Relaxed structures from a DFT study of S on C's site at the C core of the 30° Shockley partial in SiC (F-43m)

They can include metastable forms and reference structures, such as a clean host or a free molecule. Learned potentials proposed many of the starting structures, and made any amorphous part.

The defect in the dipole's cell (C287SSi288, charge +1, net moment 1 μB), relaxed in r2SCAN:
576
Lattice="16.4965 -15.1155 0.7512 15.6266 15.1155 -0.6638 0 0 12.3218" pbc="T T T"
C 9.609 7.233 -0.274
Si 20.343 5.345 -0.167
C 20.323 7.227 -0.172
Si 11.407 7.858 -0.19
Si 22.093 7.858 -0.227
C 11.423 9.75 -0.168
C 16.858 2.198 -0.057
Si 13.285 2.83 -0.094
Si 18.622 2.831 -0.081
C 13.228 4.714 -0.144
C 18.575 4.715 -0.125
Si 15.01 5.34 -0.123
C 14.989 7.226 -0.132
Si 16.769 7.851 -0.127
C 16.774 9.739 -0.101
Si 13.219 10.372 -0.106
Si 18.549 10.36 -0.118
C 18.583 12.253 -0.067
Si 11.665 0.309 0.045
C 13.266 12.262 -0.034
Si 15.061 12.898 -0.012
C 9.915 -0.338 0.097
Si 9.977 -2.234 0.21
Si 20.634 -2.187 0.177
C 22.52 -5.333 0.316
C 24.321 -2.76 0.333
Si 8.242 -4.795 0.369
Si 24.314 -4.68 0.386
C 8.232 -2.915 0.357
C 6.459 -5.384 0.455
Si 4.729 -2.248 0.562
Si 26.147 -2.174 0.654
C 4.815 -0.346 0.711
Si 3.063 0.316 0.771
C 31.673 -0.322 0.856
Si 29.92 0.318 0.903
C 3.242 2.208 0.922
C 26.301 -0.286 0.956
Si 5.051 2.84 1
Si 26.523 2.892 1.137
C 5.098 4.723 1.062
C 26.546 4.764 1.168
Si 6.905 5.325 1.189
Si 8.709 7.877 1.24
C 8.771 2.154 1.317
C 24.752 2.347 1.257
C 10.524 4.704 1.326
Si 22.996 5.386 1.286
C 22.984 7.257 1.295
Si 10.566 2.816 1.383
Si 21.274 2.845 1.4
C 15.906 4.711 1.425
C 21.237 4.729 1.365
Si 12.317 5.337 1.38
Si 17.68 5.338 1.416
C 12.305 7.226 1.364
C 17.658 7.223 1.408
Si 19.432 7.846 1.382
Si 14.094 7.853 1.405
C 14.106 9.742 1.433
C 19.427 9.728 1.404
C 23.088 -0.31 1.489
Si 19.604 0.32 1.548
C 14.184 2.196 1.469
C 19.518 2.205 1.463
Si 15.957 2.826 1.471
Si 15.891 10.369 1.451
C 15.934 12.26 1.513
Si 17.719 12.892 1.506
C 12.522 -0.325 1.607
C 17.848 -0.318 1.579
Si 8.961 0.294 1.595
Si 14.285 0.311 1.574
Si 24.726 0.528 1.591
C 14.398 -12.902 1.696
Si 16.179 -12.27 1.677
C 16.23 -10.381 1.733
Si 18.015 -9.751 1.746
C 14.448 -5.347 1.747
Si 16.223 -4.719 1.734
C 16.176 -2.834 1.682
Si 12.609 -2.211 1.694
Si 17.946 -2.202 1.68
Si 12.691 -9.738 1.779
C 12.693 -7.857 1.794
C 18.032 -7.862 1.765
Si 14.467 -7.232 1.763
Si 19.819 -7.235 1.8
C 19.812 -5.345 1.779
Si 10.889 -4.732 1.805
Si 21.598 -4.711 1.827
C 10.845 -2.844 1.759
C 21.557 -2.823 1.761
Si 23.334 -2.159 1.784
C 23.417 -7.884 1.917
Si 9.135 -7.247 1.889
C 9.121 -5.368 1.899
Si 7.334 -2.311 1.933
C 7.35 -0.486 1.904
C 25.22 -5.329 1.963
Si 5.569 -4.774 2.022
Si 27.025 -4.725 2.112
C 5.577 -2.902 2.064
C 27.064 -2.834 2.189
Si 28.88 -2.216 2.265
C 2.193 -0.326 2.29
Si 0.436 0.316 2.332
Si 5.76 0.309 2.295
C 29.025 -0.323 2.42
Si 27.292 0.322 2.506
C 5.964 2.183 2.537
C 27.377 2.223 2.646
Si 25.662 5.383 2.728
Si 7.805 2.756 2.791
Si 23.891 2.947 2.825
C 7.81 4.669 2.767
C 23.878 4.8 2.814
Si 9.606 5.325 2.841
C 9.608 7.229 2.807
C 22.165 2.224 2.94
C 13.221 4.707 2.936
Si 20.344 5.346 2.913
C 14.987 7.223 2.948
C 20.324 7.228 2.909
Si 11.404 7.856 2.891
Si 22.094 7.86 2.855
C 11.42 9.751 2.913
Si 22.225 0.332 3.039
C 11.483 2.183 2.961
C 16.859 2.197 3.021
Si 13.27 2.821 2.987
Si 18.623 2.831 2.998
C 18.576 4.715 2.955
Si 15.005 5.336 2.958
Si 16.768 7.85 2.954
C 16.774 9.739 2.98
Si 13.215 10.372 2.976
Si 18.552 10.363 2.965
C 13.257 12.263 3.049
C 18.587 12.255 3.021
C 15.193 -0.321 3.118
C 20.488 -0.31 3.116
Si 11.599 0.302 3.129
Si 16.95 0.312 3.104
Si 15.053 12.897 3.069
C 17.057 -12.904 3.206
Si 18.849 -12.271 3.224
C 13.511 -2.84 3.232
C 18.856 -2.832 3.245
Si 15.275 -2.206 3.207
C 9.819 -0.35 3.211
Si 13.526 -12.266 3.254
C 13.567 -10.377 3.303
C 18.904 -10.382 3.286
Si 20.698 -9.755 3.345
Si 15.345 -9.749 3.282
C 15.356 -7.861 3.299
Si 11.804 -7.237 3.343
Si 17.136 -7.233 3.3
C 11.786 -5.356 3.33
C 17.122 -5.346 3.284
Si 13.555 -4.724 3.285
Si 18.903 -4.718 3.301
Si 9.951 -2.229 3.309
Si 20.631 -2.194 3.262
C 10.033 -7.865 3.402
C 20.721 -7.862 3.355
Si 22.516 -7.236 3.43
C 22.522 -5.329 3.396
C 24.33 -2.75 3.409
C 6.457 -5.381 3.54
Si 8.226 -4.762 3.464
Si 24.317 -4.676 3.465
C 8.201 -2.87 3.48
Si 4.742 -2.24 3.652
Si 26.176 -2.186 3.731
C 4.864 -0.343 3.794
Si 3.102 0.312 3.849
C 31.651 -0.322 3.935
C 26.415 -0.319 4.047
Si 29.9 0.318 3.99
Si 24.771 0.526 3.956
C 3.244 2.206 4.004
Si 5.054 2.828 4.074
C 5.098 4.719 4.142
Si 26.536 2.899 4.22
C 26.552 4.766 4.246
C 24.781 2.34 4.342
Si 6.903 5.325 4.268
Si 8.707 7.876 4.319
C 8.746 2.123 4.41
C 10.517 4.691 4.408
C 21.235 4.728 4.445
Si 22.994 5.386 4.374
C 12.302 7.221 4.444
C 22.985 7.253 4.376
C 14.187 2.195 4.544
C 19.515 2.205 4.543
Si 10.552 2.796 4.467
Si 15.959 2.826 4.549
Si 21.27 2.845 4.483
C 15.906 4.71 4.505
Si 12.312 5.33 4.46
Si 17.68 5.338 4.495
C 17.658 7.222 4.489
Si 14.091 7.849 4.485
Si 19.432 7.846 4.462
C 14.103 9.739 4.512
C 19.427 9.727 4.488
Si 15.888 10.367 4.53
C 23.196 -0.274 4.595
Si 14.295 0.31 4.637
Si 19.593 0.32 4.636
C 15.926 12.258 4.59
Si 17.707 12.895 4.581
C 12.544 -0.33 4.656
C 17.842 -0.318 4.66
C 14.391 -12.902 4.776
Si 16.174 -12.269 4.758
C 16.227 -10.379 4.813
Si 18.013 -9.749 4.827
C 18.031 -7.859 4.845
Si 14.467 -7.232 4.843
C 14.449 -5.348 4.827
Si 16.223 -4.719 4.814
C 10.866 -2.865 4.826
C 16.175 -2.834 4.762
C 21.574 -2.809 4.841
Si 12.619 -2.216 4.763
Si 17.944 -2.203 4.761
Si 8.924 0.254 4.805
Si 12.694 -9.736 4.858
C 12.694 -7.856 4.873
Si 19.819 -7.232 4.882
C 19.815 -5.34 4.86
Si 10.896 -4.747 4.876
Si 21.604 -4.703 4.908
Si 23.363 -2.14 4.871
C 23.415 -7.884 4.997
Si 9.141 -7.265 4.957
C 9.136 -5.403 4.955
C 25.217 -5.33 5.044
Si 5.571 -4.773 5.106
Si 7.337 -2.309 5.106
Si 27.022 -4.727 5.197
C 5.573 -2.903 5.161
C 27.057 -2.835 5.282
C 2.171 -0.323 5.348
Si 28.871 -2.21 5.353
Si 0.427 0.317 5.398
Si 5.702 0.29 5.406
C 28.997 -0.316 5.519
Si 27.244 0.336 5.604
C 5.949 2.178 5.618
C 7.334 -0.497 5.681
C 27.374 2.229 5.732
C 7.806 4.672 5.847
Si 25.66 5.375 5.808
Si 7.794 2.76 5.867
Si 23.896 2.902 5.893
C 23.882 4.773 5.889
Si 9.605 5.324 5.919
C 9.607 7.229 5.886
Si 22.094 7.854 5.934
C 11.505 2.184 6.037
C 22.161 2.224 6.015
C 13.226 4.711 6.016
C 18.575 4.714 6.035
Si 15.008 5.338 6.037
Si 20.343 5.344 5.994
C 14.987 7.224 6.028
C 20.324 7.224 5.989
Si 16.767 7.85 6.033
Si 11.404 7.854 5.971
C 11.421 9.747 5.993
Si 18.545 10.361 6.042
Si 22.258 0.342 6.102
C 16.86 2.198 6.101
Si 13.28 2.826 6.063
Si 18.623 2.831 6.078
C 16.77 9.736 6.06
Si 13.215 10.37 6.055
C 18.563 12.248 6.099
C 13.259 12.26 6.126
Si 15.052 12.897 6.147
C 9.981 -0.368 6.25
C 15.193 -0.32 6.197
C 20.504 -0.304 6.18
Si 11.678 0.299 6.183
Si 16.949 0.312 6.184
C 17.052 -12.902 6.284
Si 13.522 -12.266 6.338
Si 18.846 -12.269 6.3
C 13.513 -2.84 6.313
C 18.858 -2.829 6.324
Si 15.276 -2.205 6.288
Si 20.634 -2.188 6.337
C 13.566 -10.376 6.385
C 18.902 -10.38 6.365
Si 20.698 -9.76 6.423
Si 15.344 -9.748 6.363
C 15.355 -7.86 6.38
C 20.72 -7.865 6.437
Si 11.803 -7.241 6.424
Si 17.135 -7.232 6.381
C 11.787 -5.36 6.411
C 17.122 -5.345 6.364
Si 13.556 -4.725 6.366
Si 18.903 -4.716 6.382
Si 9.996 -2.26 6.374
C 10.033 -7.872 6.482
Si 22.514 -7.238 6.51
C 22.519 -5.332 6.477
Si 8.26 -4.832 6.518
Si 24.314 -4.68 6.547
C 8.281 -3.008 6.513
C 24.32 -2.76 6.493
C 6.466 -5.393 6.617
Si 4.699 -2.233 6.721
Si 26.147 -2.174 6.814
C 4.721 -0.337 6.854
Si 3.028 0.32 6.922
C 31.655 -0.322 7.009
C 26.302 -0.286 7.117
Si 29.91 0.319 7.06
C 3.228 2.212 7.087
Si 5.051 2.82 7.147
C 5.096 4.713 7.226
Si 26.522 2.891 7.299
C 26.546 4.762 7.331
Si 6.902 5.324 7.348
C 7.372 -0.511 7.435
C 24.751 2.346 7.418
Si 22.996 5.38 7.446
Si 8.708 7.876 7.399
C 8.794 2.145 7.47
Si 10.578 2.815 7.536
C 10.529 4.704 7.485
C 21.237 4.726 7.525
Si 12.32 5.338 7.538
C 12.305 7.226 7.524
C 22.987 7.247 7.453
Si 19.434 7.848 7.54
C 14.194 2.198 7.625
C 19.518 2.205 7.624
Si 15.963 2.829 7.629
Si 21.274 2.843 7.561
C 15.909 4.713 7.585
Si 17.682 5.34 7.576
C 17.66 7.224 7.568
Si 14.093 7.852 7.565
C 14.102 9.741 7.594
C 19.431 9.731 7.563
Si 15.886 10.367 7.61
C 12.568 -0.328 7.743
C 17.848 -0.317 7.741
C 23.087 -0.31 7.651
Si 9.018 0.271 7.697
Si 14.309 0.313 7.724
Si 19.604 0.32 7.71
C 15.92 12.257 7.673
Si 17.698 12.893 7.66
Si 16.173 -12.267 7.837
C 16.176 -2.833 7.844
Si 12.63 -2.215 7.848
Si 17.946 -2.202 7.841
Si 24.726 0.527 7.753
C 14.393 -12.901 7.856
C 16.226 -10.378 7.894
Si 12.69 -9.739 7.941
Si 18.011 -9.748 7.906
C 18.03 -7.86 7.926
Si 14.466 -7.232 7.925
C 14.448 -5.347 7.909
C 19.81 -5.344 7.94
Si 16.223 -4.718 7.896
C 10.877 -2.865 7.916
C 21.556 -2.822 7.923
Si 23.333 -2.159 7.945
C 12.692 -7.858 7.956
Si 9.146 -7.276 8.043
Si 19.817 -7.233 7.962
C 9.147 -5.419 8.041
Si 10.902 -4.75 7.96
Si 21.597 -4.71 7.988
Si 7.368 -2.326 7.989
C 23.415 -7.884 8.078
C 25.219 -5.33 8.124
Si 5.576 -4.767 8.173
C 5.589 -2.886 8.213
Si 27.024 -4.725 8.272
Si 5.78 0.264 8.309
C 27.063 -2.834 8.35
Si 28.878 -2.216 8.427
C 2.139 -0.326 8.434
Si 0.406 0.319 8.486
C 29.024 -0.322 8.582
Si 27.291 0.323 8.669
C 5.992 2.149 8.683
C 27.376 2.223 8.809
Si 7.826 2.758 8.925
C 7.817 4.669 8.924
Si 25.662 5.381 8.894
Si 23.891 2.946 8.987
C 23.878 4.798 8.977
Si 9.613 5.332 8.995
C 9.609 7.233 8.966
Si 22.096 7.854 9.009
C 11.51 2.194 9.116
C 22.164 2.224 9.102
Si 13.289 2.831 9.143
C 13.23 4.715 9.096
C 18.577 4.715 9.115
Si 15.011 5.341 9.117
Si 20.345 5.345 9.073
C 14.99 7.226 9.108
C 20.325 7.227 9.068
Si 11.406 7.86 9.051
Si 16.77 7.851 9.113
C 16.773 9.739 9.139
C 11.42 9.753 9.074
Si 13.215 10.373 9.137
Si 18.548 10.361 9.117
Si 11.671 0.308 9.244
Si 22.225 0.332 9.201
C 16.861 2.199 9.182
Si 18.624 2.831 9.159
C 13.256 12.264 9.211
C 18.579 12.252 9.172
Si 15.051 12.898 9.231
C 9.921 -0.347 9.288
C 15.196 -0.318 9.284
C 20.487 -0.31 9.278
Si 16.952 0.313 9.268
C 17.047 -12.901 9.366
Si 13.524 -12.266 9.417
Si 18.84 -12.265 9.377
C 18.9 -10.378 9.447
Si 15.344 -9.748 9.444
C 17.121 -5.345 9.446
C 13.515 -2.838 9.399
C 18.855 -2.831 9.407
Si 9.987 -2.244 9.444
Si 15.278 -2.204 9.372
Si 20.63 -2.193 9.423
C 13.566 -10.376 9.466
Si 20.696 -9.756 9.5
C 15.354 -7.86 9.462
C 20.72 -7.862 9.516
Si 11.805 -7.238 9.509
Si 17.135 -7.232 9.462
C 11.788 -5.357 9.498
Si 13.557 -4.723 9.45
Si 18.902 -4.717 9.463
C 8.243 -2.93 9.544
C 10.034 -7.868 9.572
Si 22.515 -7.236 9.59
C 22.521 -5.329 9.557
Si 8.253 -4.807 9.572
Si 24.317 -4.676 9.626
C 24.33 -2.75 9.57
C 6.465 -5.386 9.69
Si 4.722 -2.238 9.781
Si 26.176 -2.186 9.893
C 4.79 -0.333 9.882
Si 3.051 0.313 9.96
C 31.649 -0.322 10.103
Si 24.772 0.527 10.119
C 26.416 -0.319 10.211
Si 29.899 0.318 10.156
C 3.241 2.207 10.155
Si 5.058 2.829 10.2
C 5.101 4.716 10.294
Si 26.536 2.9 10.385
C 26.552 4.769 10.413
Si 6.907 5.323 10.423
C 24.781 2.341 10.504
Si 22.994 5.388 10.535
C 22.984 7.257 10.537
Si 8.708 7.877 10.479
C 8.813 2.183 10.564
Si 21.27 2.846 10.645
Si 10.604 2.85 10.621
C 10.537 4.723 10.567
C 21.236 4.729 10.606
Si 12.328 5.348 10.619
C 12.309 7.233 10.604
C 17.658 7.222 10.649
Si 19.431 7.841 10.621
Si 14.097 7.856 10.646
C 19.422 9.723 10.643
S 7.316 -0.429 10.747
C 14.19 2.198 10.708
C 19.514 2.206 10.705
Si 15.962 2.828 10.711
C 15.908 4.712 10.666
Si 17.682 5.338 10.656
C 14.107 9.744 10.673
Si 15.892 10.37 10.69
Si 17.715 12.895 10.739
C 12.536 -0.322 10.827
C 17.84 -0.317 10.826
C 23.196 -0.273 10.757
Si 14.295 0.313 10.805
Si 19.592 0.32 10.8
Si 9.233 0.384 10.825
C 15.933 12.261 10.751
C 14.39 -12.902 10.939
Si 16.172 -12.268 10.919
C 16.174 -2.833 10.927
Si 12.62 -2.21 10.929
Si 17.943 -2.202 10.924
C 16.227 -10.379 10.976
Si 12.694 -9.735 11.023
Si 18.012 -9.748 10.988
C 12.693 -7.854 11.039
C 18.031 -7.859 11.007
Si 14.467 -7.23 11.007
Si 19.819 -7.231 11.042
C 14.448 -5.346 10.992
C 19.815 -5.34 11.021
Si 10.894 -4.739 11.041
Si 16.222 -4.718 10.978
C 10.859 -2.851 10.992
C 21.574 -2.809 11.003
Si 23.363 -2.14 11.033
Si 9.138 -7.255 11.124
C 9.127 -5.379 11.122
Si 21.604 -4.703 11.069
Si 7.353 -2.518 11.13
C 23.417 -7.886 11.157
C 25.218 -5.329 11.205
Si 5.562 -4.796 11.254
C 5.569 -2.913 11.293
Si 27.023 -4.726 11.358
C 27.059 -2.834 11.444
Si 28.873 -2.21 11.516
C 2.194 -0.322 11.514
Si 5.526 0.391 11.518
Si 0.436 0.317 11.565
C 29.001 -0.316 11.685
Si 27.246 0.336 11.768
C 5.953 2.196 11.775
C 27.376 2.229 11.895
Si 7.822 2.766 12.031
C 7.81 4.671 12.004
Si 25.658 5.384 11.973
Si 23.896 2.905 12.055
C 23.882 4.778 12.052
Si 9.611 5.332 12.081
C 11.504 2.194 12.202
C 22.161 2.226 12.177
C 20.504 -0.304 12.341
Si 16.943 0.312 12.35
Si 22.259 0.343 12.264
C 17.057 -12.903 12.444
C 15.181 -0.319 12.368
Si 13.524 -12.266 12.5
Si 18.85 -12.27 12.457
C 13.567 -10.376 12.547
C 18.905 -10.382 12.525
Si 15.345 -9.748 12.525
C 15.356 -7.861 12.542
Si 17.136 -7.232 12.543
C 17.123 -5.345 12.526
Si 13.552 -4.721 12.53
Si 18.904 -4.716 12.543
C 13.504 -2.835 12.481
C 18.859 -2.83 12.485
Si 15.271 -2.204 12.453
Si 20.699 -9.76 12.58
C 20.721 -7.866 12.595
Si 11.801 -7.233 12.589
C 11.78 -5.35 12.578
C 10.026 -7.855 12.651
Si 22.516 -7.239 12.67
